First-principles data

Within r2SCAN, a phosphorus–indium divacancy (V_P–V_In) in zinc-blende indium monophosphide (charge 0, atom: In with 3 P at 2.49 to 2.52 Å, 3.1 Å from the defect) is found to have an In Bader charge q (ground state) of 0.77 e and a Bader charge difference Δq of In (defective minus pristine crystal) of -0.05 e. Within RPBE//r2SCAN+rVV10, the etch step CH3F(g) → CH3 (on 1 O) + F (on 1 Ti) (CH3F breaking its C-F bond) on bare anatase TiO2(101) surface (1.16 nm² surface cell) (remark: not checked against measurements) is found to have an intrinsic barrier from the adsorbed state of 1.76 eV, an ETS − E_separated reactants of 1.76 eV and an energy barrier for the back reaction of 2.34 eV. a pair of neutral Sc and Au atoms in vacuum (most stable electronic state found within the spin-unrestricted approach) was studied in scalar-relativistic r2SCAN, where its ⟨S²⟩ value at R = 1.3 Å equals 2.01, its ⟨S²⟩ value at R = 1.4 Å equals 2.01, its ⟨S²⟩ value at R = 1.5 Å equals 2.01, its ⟨S²⟩ value at R = 1.6 Å equals 2.01, its ⟨S²⟩ value at R = 1.8 Å equals 2.00 and its ⟨S²⟩ value at R = 2 Å equals 2.00. An O atom (neighbours Ga at 1.97 Å (which has 4 O), Ga at 1.99 Å (4 O), Ga at 2.02 Å (4 O), Zn at 2.20 Å (5 O); 2.43 Å from the defect) at an O vacancy (charge +2; the missing O was bonded to 1 Ga and 2 Zn; nearest metals Zn at 1.9 Å, Ga at 2.1 Å, Zn at 2.6 Å, Zn at 2.8 Å and Zn at 3.3 Å) in amorphous-phase InGaZnO4 was studied in LAK with a full core hole on r2SCAN geometries (remark: such values missed their lab check; a learned potential made the glass), where its ΔE_onset (O K-edge XAS, relative to the same atom without the defect) equals 0.25 eV and its E_centroid(with defect) − E_centroid(without defect) for the same atom's O K-edge absorption equals -0.03 eV. RuCp adsorbed on Ru(0001) precovered with 3.9 O per nm² (surface cell area 1.02 nm²) was studied in r2SCAN+rVV10//rev-vdW-DF2 (remark: the same calculation in rev-vdW-DF2 missed its lab check on clean surfaces), where its E_form (ref. Ru(s), CH4(g), H2(g)) equals 6.09 eV and its adsorption energy difference from the bare surface (positive if weaker) equals 0.64 eV. A Mg-on-Hf substitution (Mg_Hf) in hafnium zirconate (HfZrO4) (space group Pc) (μ_tot(q = -1) = 1 μB, μ_tot(q = -2) = 0 μB) was studied in r2SCAN (remark: one charge is never the lowest (negative U); this method missed its lab check), where its (-1/-2) defect level above the top of the valence band equals 0.41 eV and its (-1/-2) defect level below the bottom of the conduction band equals 4.06 eV. The C vacancy at the 60° perfect dislocation in carbon (C) (space group Fd-3m) (Burgers vector 1/2⟨110⟩, line along ⟨110⟩, glide plane (111), core structure: glide set, with a 5/7 ring and its core atoms paired along the line, one defect per 10.1 Å of line) was studied in r2SCAN (remark: this method missed its lab check in Si), where its segregation energy from the bulk (charge state -1) to the dislocation core (charge state 0), Fermi level at mid-gap, sign chosen so that positive means attraction equals 4.29 eV, its binding energy to the dislocation in charge state 0 (positive = attractive) equals 4.67 eV and its binding energy to the dislocation in charge state -1 (positive = attractive) equals 3.61 eV. Within HSE06 on r2SCAN geometries, an In atom (bonded to 6 O; to 5 O without the defect; 2.72 Å from the defect) at interstitial H (charge +1; as a hydroxyl; nearest metals In at 2.7 Å, In at 2.7 Å, In at 2.7 Å, Ga at 3.0 Å and In at 3.3 Å) in indium gallium oxide (amorphous, 1 In per 1 Ga) (remark: such values missed their lab check, which had only other elements; a learned potential made the glass; the sign means little, as η is near 1) is found to have a QCC C_Q for In-115 of 181 MHz.